First-principles data

TaNi2P2, (11-20) film, about 15 Å thick (on the ordered crystal's own axes), with Ru for the outermost Ni | vdW-DF-C09 | WF 4.64 eV
orthorhombic Li2MgI4 [No. 65] | GGA-PBEsol | calculated largest gap near E_F 3.309 eV | calculated HOMO-LUMO gap 3.309 eV
MgNiO3 [R-3] | r²SCAN | formation enthalpy -1.74 eV per atom
rhombohedral BaTl2Cr2O8 [No. 166], neutral native Ba interstitial, 26-atom cell | r²SCAN | largest displacement of a host atom 0.724 Å
triclinic Pt2Cu [No. 2] | HSE06 | density of states within about 0.4 eV of the Fermi energy 0.552 states/eV per atom
tetragonal PtS [No. 84], substitutional Sb impurity at the Pt site (site 2 of 3), 1 in 16 | HSE06 (remark: doubtful: it includes the strain energy of another functional's geometry) | substitutional energy 1.99 eV
wurtzite ZnS, neutral Cu interstitial, 36-atom cell, S-rich | GGA-PBEsol | defect formation enthalpy ΔH_f 2.77 eV
MgAu5Al [P4/mmm], Ag substituting for Au (12-fold site), 1 in 20 | r²SCAN | density of states within about 0.4 eV of the Fermi energy 0.270 states/eV per atom
Ti2Nb4Co7 [R3m], Al substituting for Ti (15-fold site), 1 in 8 | r²SCAN (remark: doubtful) | substitutional energy 0.03 eV
D022 VAl3 [No. 139], substitutional Ge impurity at the vanadium site, 1 in 9 | vdW-DF2 | substitutional energy 3.50 eV
In3Se4 [R-3m], Hf substituting for In (6-fold site), 1 in 12 | rev-vdW-DF2 (remark: doubtful: it includes the strain energy of another functional's geometry) | substitutional energy -1.19 eV
monoclinic Ag3Te2 [No. 3], substitutional In impurity at the Ag site (10-fold site), 1 in 18 | GGA-PBEsol | substitutional energy -0.28 eV